First-principles data

We ran RPBE//r²SCAN+rVV10 on the reaction O-AsCl2* + H2O → O-AsCl(OH)* + HCl (co-reactant's ligand exchange; following O-H* + AsCl3 → O-AsCl2* + HCl; the grafted As is bonded to one O of the surface) on α-cristobalite SiO₂(101) at a hydroxyl coverage of 4.9 nm⁻² (one OH per silanol Si) (periodic cell with a 1.63 nm² cross section) (remark: not checked against measurements) and found that its energy change on reactant adsorption (adsorbed minus separated) is -0.41 eV, its overall reaction energy ΔE (isolated reactants → isolated products) is 0.29 eV, its energy of the separated products relative to the separated reactants for the best site identified is 0.11 eV, its E(adsorbed products before desorption) − E(separated reactants) is 0.15 eV and its ΔE for desorption of the volatile product is 0.15 eV. We ran rev-vdW-DF2//r²SCAN+rVV10 on the reaction N-H* + Al(OiPr)3 → N-Al(OiPr)2* + iPrOH (first ligand exchange) on β-Si₃N₄(0001) with respective NH₂ and NH surface densities of 6.0 and 6.0 nm⁻² (periodic cell with a 1.50 nm² cross section) (remark: not checked against measurements) and found that its energy change on reactant adsorption (adsorbed minus separated) is -2.13 eV, its overall reaction energy ΔE (isolated reactants → isolated products) is 0.01 eV, its energy of the separated products relative to the separated reactants for the best site identified is -1.07 eV, its E(adsorbed products before desorption) − E(separated reactants) is -1.40 eV and its ΔE for desorption of the volatile product is 1.41 eV.